Calculated properties

(101)-oriented α-cristobalite SiO$_{2}$ with single ≡Si–OH groups at a surface concentration of 4.9 nm⁻², (cyclopentadienyl)tris(dimethylamido)hafnium adsorbed, 1.63 nm² surface unit cell | transition-state theory on rev-vdW-DF2//r2SCAN+rVV10 (remark: not checked against measurements) | Arrhenius activation energy of molecular desorption (250 °C) 0.90 eV | log10 of the rate constant of molecular desorption in s⁻¹ (150 °C) 8.9 | log10 of the rate constant of molecular desorption in s⁻¹ (250 °C) 11.0 | log10 of the rate constant of molecular desorption in s⁻¹ (350 °C) 12.4
NH$_{2}$/H-terminated Si(100)-(2×1) (one of each per dimer, all NH$_{2}$ on the same side of the dimer row), tricarbonyl(2,3-dimethylbutadiene)ruthenium adsorbed, 1.18 nm² surface unit cell | transition-state theory on ωB97M-V//r2SCAN+rVV10 (remark: not checked against measurements) | Arrhenius activation energy of molecular desorption (250 °C) 0.55 eV | log10 of the rate constant of molecular desorption in s⁻¹ (150 °C) 11.2 | log10 of the rate constant of molecular desorption in s⁻¹ (250 °C) 12.5
amorphous Al2O3 with 7.2 OH per nm², tris(acetylacetonato)ruthenium adsorbed, 2.22 nm² cell | transition-state theory on optB88-vdW//r2SCAN+rVV10 (remark: not checked against measurements; a lower, reacted state exists; one patch of a glass that a learned potential made; the slab has a lower form) | Arrhenius activation energy of molecular desorption (250 °C) 1.71 eV | log10 of the rate constant of molecular desorption in s⁻¹ (150 °C) 1.1 | log10 of the rate constant of molecular desorption in s⁻¹ (250 °C) 5.1 | log10 of the rate constant of molecular desorption in s⁻¹ (350 °C) 7.7 | log10 of the rate constant of molecular desorption in s⁻¹ (450 °C) 9.6
clean Cu(111), HfCl4 adsorbed on a full inhibitor layer of 1,2-ethanedithiol (bound by ethanedithiol → C2H5S2* + ½ H2; 6.1 per nm²), 1.48 nm² surface unit cell | transition-state theory on r2SCAN+rVV10 (remark: not checked against measurements; with estimated vibrations) | Arrhenius activation energy of molecular desorption (250 °C) 0.66 eV | log10 of the prefactor of molecular desorption in s⁻¹ (250 °C) 16.8 | log10 of the rate constant of molecular desorption in s⁻¹ (150 °C) 9.0 | log10 of the rate constant of molecular desorption in s⁻¹ (250 °C) 10.5 | log10 of the rate constant of molecular desorption in s⁻¹ (350 °C) 11.5
wurtzite CoO(0001) with 5.7 bridging OH per nm² (a model of cobalt's native oxide), bis(acetylacetonato)dicarbonylruthenium adsorbed, 1.40 nm² cell | transition-state theory on rev-vdW-DF2//r2SCAN+rVV10 (remark: not checked against measurements; a lower, reacted state exists; this method nearly closes the oxide's gap) | Arrhenius activation energy of molecular desorption (250 °C) 0.67 eV | log10 of the rate constant of molecular desorption in s⁻¹ (150 °C) 10.8 | log10 of the rate constant of molecular desorption in s⁻¹ (250 °C) 12.4
a-HfO$_{2}$ (6.7 OH/nm²), ZrCl4 adsorbed on a full inhibitor layer of butanethiol (bound by BuSH + OH* → C4H9S* + H2O; 3.3 per nm²), less one molecule per cell,, 1.19 nm² surface unit cell | transition-state theory on HSE06-D3(BJ)//r2SCAN+rVV10 (remark: not checked against measurements; one patch of a glass that a learned potential made; with estimated vibrations) | Arrhenius activation energy of molecular desorption (250 °C) 1.92 eV | log10 of the rate constant of molecular desorption in s⁻¹ (150 °C) -3.7 | log10 of the rate constant of molecular desorption in s⁻¹ (250 °C) 0.6 | log10 of the rate constant of molecular desorption in s⁻¹ (350 °C) 3.6
disordered RuO$_{2}$ on Ru(0001) with an OH density of 3.8 nm⁻² (ruthenium native-oxide model), HfCl4 adsorbed on a full inhibitor layer of butanethiol (bound by BuSH + OH* → C4H9S* + H2O; 3.8 per nm²), 1.57 nm² surface unit cell | transition-state theory on rev-vdW-DF2//r2SCAN+rVV10 (remark: not checked against measurements; its electronic state is in doubt; one patch of a glass that a learned potential made; with estimated vibrations) | Arrhenius activation energy of molecular desorption (250 °C) 0.98 eV | log10 of the rate constant of molecular desorption in s⁻¹ (150 °C) 7.1 | log10 of the rate constant of molecular desorption in s⁻¹ (250 °C) 9.3 | log10 of the rate constant of molecular desorption in s⁻¹ (350 °C) 10.8
a-MoO$_{3}$ surface (4.1 OH nm⁻²) representing the native oxide of molybdenum, bis(ethylcyclopentadienyl)ruthenium adsorbed on a full inhibitor layer of pyridine (bound by pyridine → C5H4N* + H*; 2.0 per nm²), 1.46 nm² surface unit cell | transition-state theory on HSE06-D3(BJ)//r2SCAN+rVV10 (remark: not checked against measurements; a structure isn't fully relaxed; one patch of a glass that a learned potential made; with estimated vibrations) | Arrhenius activation energy of molecular desorption (250 °C) 0.77 eV | log10 of the rate constant of molecular desorption in s⁻¹ (150 °C) 9.0 | log10 of the rate constant of molecular desorption in s⁻¹ (250 °C) 10.8 | log10 of the rate constant of molecular desorption in s⁻¹ (350 °C) 12.0